First-principles data

## AlNaS2 (space group I-42d, No. 122)
HSEsol results
magnetic moment: 0.0 μB per atom